Computed values

## triclinic InTlNa₂Br₄ [P1̄]
HSE06 results
remark: doubtful: it includes the strain energy of another functional's geometry
total energy with respect to the P2/m configuration with 46% unlike-atom pairs: 18.47 meV/atom

## orthorhombic MgSr₂BaTe₄ [Imma]
HSE06 results
total energy with respect to the P2/m configuration with 46% unlike-atom pairs: 0.048 meV/atom

## orthorhombic SnGd₄PTe₂ [Imma], C2/m chemical order, 46% hetero-pairs
HSE06 results
remark: doubtful: it includes the strain energy of another functional's geometry
total energy with respect to the P2/m configuration with 46% unlike-atom pairs: 0.319 meV/atom

## orthorhombic HfSnK₂Se₄ [Imma]
WC results
remark: doubtful: it includes the strain energy of another functional's geometry
total energy with respect to the P2/m configuration with 46% unlike-atom pairs: 16.60 meV/atom

## orthorhombic ZrHfSr₂P₄ [Imma]
PBEsol results
total energy with respect to the P2/m configuration with 46% unlike-atom pairs: 139.5 meV/atom